Calculated properties

Crystal & Space group & Method & Result \\
\hline
Ca4CuGa & I422 & DFT-r2SCAN & volume 29.8 Å³ per atom \\
NbNiRhIr & Pmmm & DFT-r2SCAN & imaginary part of the interband dielectric function at 0.5 eV 23; imaginary part of the interband dielectric function at 0.75 eV 30; imaginary part of the interband dielectric function at 1 eV 31; imaginary part of the interband dielectric function at 1.25 eV 38; imaginary part of the interband dielectric function at 1.5 eV 44; imaginary part of the interband dielectric function at 2 eV 48 \\
La$_2$SnAs & Cmcm & r2SCAN+rVV10 & enthalpy of formation -1.37 eV per atom \\
MnInZrSe3 & Cmcm & DFT-r2SCAN & main component V$_{zz}$ of the EFG tensor at Mn -4.23 ×10²¹ V/m²; asymmetry parameter of the electric field gradient at Mn 0.11; Mn quadrupolar coupling constant C$_Q$ (absolute value) 33.8 MHz; highest Mn NQR frequency 10.1 MHz; main component V$_{zz}$ of the EFG tensor at In -2.05 ×10²¹ V/m²; asymmetry parameter of the electric field gradient at In 0.88 \\